First-principles data

anatase TiO2(101) after fluorination to 10.3 F nm⁻², reaction Ti* + F* + Al(CH3)3(g) → Ti(CH3)* + AlF(CH3)2(g) at a top Ti atom (originally bonded to 4 O and 2 F), 1.16 nm^2 surface supercell; ωB97M-V//r2SCAN+rVV10 (remark: not checked against measurements; a state may be metastable); reaction energy of ligand uptake: -0.32 eV
amorphous HfO2 with 6.7 F per nm², reaction Hf(acac)* + F* + Sn(acac)2(g) → Hf(acac)2* + SnF(acac)(g) at a top Hf atom (originally bonded to 5 F and 1 O), 1.19 nm² cell; HSE06-D3(BJ)//r2SCAN+rVV10 (remark: not checked against measurements; a state may be metastable; crowded by its periodic images; one patch of a glass that a learned potential made; the surface is metastable, as it has a lower form); reaction energy of ligand uptake: -0.46 eV
fluorinated monoclinic HfO2(-111), with 18.3 F per nm², reaction HfCl* + F* + HCl(g) → HfCl2* + HF(g) at a top Hf atom (originally bonded to already come out onto the surface, 6.3 Å from its site, and has 6 F), in a rebuilt form of the surface, 1.31 nm² cell; ωB97M-V//r2SCAN+rVV10 (remark: not checked against measurements; the surface has many rebuilt forms, and lower ones may exist; the surface is metastable, as it has a lower form); reaction energy of ligand uptake: 0.23 eV
(111) facet of CdF2, reaction Cd(hfac)* + F* + Hhfac(g) → Cd(hfac)2* + HF(g) at a top Cd atom (originally bonded to 7 F), 1.50 nm^2 surface supercell; RPBE//r2SCAN+rVV10 (remark: not checked against measurements); reaction energy of ligand uptake: 1.65 eV
clean CaO(100) surface, reaction Ca(Me2amd)* + H(Me2amd)(g) → Ca(Me2amd)2* + H* (on O) (Me2amd = N,N'-dimethylacetamidinate) at a top Ca atom (originally bonded to 5 O), 1.37 nm^2 surface supercell; ωB97M-V//r2SCAN+rVV10 (remark: not checked against measurements; a state may be metastable); reaction energy of ligand uptake: -1.21 eV
fluorinated α-Al2O3(0001), with 15.3 F per nm², reaction Al* + F* + Ga(NMe2)3(g) → Al(NMe2)* + GaF(NMe2)2(g) at a top Al atom (originally bonded to 3 O and 3 F), 1.37 nm² cell; r2SCAN+rVV10 (remark: not checked against measurements); reaction energy of ligand uptake: 1.27 eV
(01-12) facet of InF3, reaction In(OCH3)2* + F* + Si(CH3)3(OCH3)(g) → In(OCH3)3* + SiF(CH3)3(g) at a top In atom (originally bonded to 6 F), 1.17 nm^2 surface supercell; RPBE//r2SCAN+rVV10 (remark: not checked against measurements); reaction energy of ligand uptake: 0.09 eV
adsorbate-free Y2O3(111) (bixbyite), reaction YCl3* + pyridine(g) → YCl3(py)* (py = pyridine) at a top Y atom (originally bonded to 5 O), 1.94 nm^2 surface supercell; rev-vdW-DF2//r2SCAN+rVV10 (remark: not checked against measurements; a state may be metastable); reaction energy of ligand uptake: -0.05 eV
β-ZrF4(-111), reaction ZrCl3* + F* + SiCl4(g) → ZrCl4* + SiFCl3(g) at a top Zr atom (originally bonded to 6 F), 1.80 nm² cell; r2SCAN+rVV10 (remark: not checked against measurements; a state may be metastable); reaction energy of ligand uptake: 0.21 eV
(10-14) facet of NiCl2, reaction Ni* + CH3CN(g) → Ni(CH3CN)* at a top Ni atom (originally bonded to 5 Cl), 1.44 nm^2 surface supercell; RPBE//r2SCAN+rVV10 (remark: not checked against measurements); reaction energy of ligand uptake: -0.36 eV
fivefold site of ScF3(100), reaction Sc(py)* + pyridine(g) → Sc(py)2* (py = pyridine) at a top Sc atom (originally bonded to 5 F), 1.62 nm^2 surface supercell; ωB97M-V//r2SCAN+rVV10 (remark: not checked against measurements; a state may be metastable); reaction energy of ligand uptake: -0.48 eV
GaF3(01-12) at its fivefold site, reaction Ga(acac)* + F* + Sn(acac)2(g) → Ga(acac)2* + SnF(acac)(g) at a top Ga atom (originally bonded to 5 F), 2.01 nm² cell; rev-vdW-DF2//r2SCAN+rVV10 (remark: not checked against measurements; a state may be metastable); reaction energy of ligand uptake: 0.11 eV